Al1 O1 Sc3 [Pm-3m] / r2SCAN-L / cell volume per atom: 17 Å³ per atom
S1 Sn5 Te4 [Imm2], under 4 GPa / PBEsol / cell volume per atom: 28 Å³ per atom
Ba1 Ge3 Ni1 [I4mm] / r2SCAN / cell volume per atom: 20 Å³ per atom
Li1 O4 Tc1 [Cmcm] / PET-OMat-S (machine-learned potential) / cell volume per atom: 14 Å³ per atom